Q: What does r2SCAN+rVV10 give for Cr2N (dichromium nitride) [I41/amd]?
A: The density of states within about 0.2 eV of the Fermi level is 0.964 states/eV per atom.

Q: What does TM give for BaAg2As2 [I4/mmm] (at 2 GPa)?
A: The density of states within about 0.2 eV of the Fermi level is 0.394 states/eV per atom.

Q: What does r²SCAN give for SrCu3 [R-3m]?
A: The density of states within about 0.2 eV of the Fermi level is 0.355 states/eV per atom and the mean Fermi velocity is 6.734 10⁵ m/s.

Task: estimate the r²SCAN result for WPt4 [I4/m] (+2.4% biaxial strain parallel to (110), zero out-of-plane strain).
Answer: density of states within about 0.2 eV of the Fermi level 0.858 states/eV per atom, energy relative to the unstrained cell 33.69 meV/atom and mean in-plane stress, positive in tension 13.72 GPa

Task: estimate the PBEsol+SOC result for Y2Rh5P2 [P4/mmm] (remark: doubtful).
Answer: density of states within about 0.2 eV of the Fermi level 0.484 states/eV per atom

Q: What does PBEsol give for Mn3Cu2Mg3 [Immm]?
A: The density of states within about 0.2 eV of the Fermi level is 0.801 states/eV per atom, the spin polarisation near the Fermi level is -49.91 % and the largest spin moment on one atom is 3.431 μB.

Task: estimate the HSE12s+SOC result for Ta3W [Immm] (sheared by +5.4% between the [100] and [010] axes).
Answer: density of states within about 0.2 eV of the Fermi level 0.799 states/eV per atom, mean Fermi velocity 5.046 10⁵ m/s, energy relative to the unstrained cell 10.94 meV/atom and shear stress 3.666 GPa

Q: What does AM05 give for Pt4Ni4Ga [I4/mmm]?
A: The density of states within about 0.2 eV of the Fermi level is 1.283 states/eV per atom, the spin polarisation near the Fermi level is -18.61 % and the largest spin moment on one atom is 0.301 μB.